DFT results

Q: What does r2SCAN+rVV10 shifted to the HSE06 gap give for Mg3In2S6 (R3)?
A: The n⊥c (λ = 589 nm) is 2.24 and the RI at 589 nm (along c) is 2.22.

Task: estimate the r2SCAN+rVV10 shifted to the HSE06 gap result for CsDyZnS3 (Cmcm).
Answer: a-axis refractive index at 589 nm 2.29, b-axis refractive index at 589 nm 2.18 and RI at 589 nm (along c) 2.29

Task: estimate the r2SCAN shifted to the HSE06 gap result for Li3Sc2AlS6 (C2/m).
Answer: refractive index at 589 nm normal to the ab plane 2.43, a-axis refractive index at 589 nm 2.63 and b-axis refractive index at 589 nm 2.63

Q: What does r2SCAN+U+rVV10 shifted to the HSE06 gap give for Tutton salt Tl2Mn(SO4)2·6H2O?
A: The principal refractive index at 589 nm (51° from a) is 1.66, the b-axis refractive index at 589 nm is 1.67 and the refractive index n for 589 nm light polarised at 35° to the c axis is 1.67.
In experiments on it, the refractive index is 1.6047 (single crystal, at 656.3 nm, greatest principal value).

Q: What does r2SCAN+rVV10 shifted to the HSE06 gap give for Rb2SeI4 (I4/mmm)?
A: The n⊥c (λ = 589 nm) is 2.70 and the RI at 589 nm (along c) is 1.75.

Q: What does r2SCAN+rVV10 shifted to the HSE06 gap give for C18H14Cl2OTi (P-1)?
A: The principal refractive index at 589 nm (15° from a) is 1.83, the refractive index n for 589 nm light polarised at 29° to the c axis is 1.94 and the n(589 nm) at 32° from the b axis is 2.01.

Q: What does r2SCAN shifted to the HSE06 gap + SOC give for KGaPo2 (I4/mcm)?
A: The n⊥c (λ = 589 nm) is 2.74 and the RI at 589 nm (along c) is 3.60.

Task: estimate the r2SCAN shifted to the HSE06 gap result for Tl3Zn2SnF9 (P-3m1).
Answer: n⊥c (λ = 589 nm) 1.92 and RI at 589 nm (along c) 1.91

Q: What does r2SCAN shifted to the HSE06 gap give for LiSr2SiO4F (P21/m)?
A: The b-axis refractive index at 589 nm is 1.68, the principal refractive index at 589 nm (34° from a) is 1.69 and the refractive index n for 589 nm light polarised at 12° to the c axis is 1.71.

Q: What does r2SCAN+rVV10 shifted to the HSE06 gap give for Cs3ScSe3 (C2/m)?
A: The refractive index n for 589 nm light polarised at 32° to the c axis is 1.98, the b-axis refractive index at 589 nm is 2.06 and the principal refractive index at 589 nm (45° from a) is 2.09.

Q: What does r2SCAN shifted to the HSE06 gap give for Zr2CoIrSb2 (Pm)?
A: The b-axis refractive index at 589 nm is 4.82, the a-axis refractive index at 589 nm is 4.83 and the refractive index at 589 nm normal to the ab plane is 4.85.

Q: What does r2SCAN shifted to the HSE06 gap give for CaYAsS (R3m)?
A: The n⊥c (λ = 589 nm) is 3.46 and the RI at 589 nm (along c) is 3.32.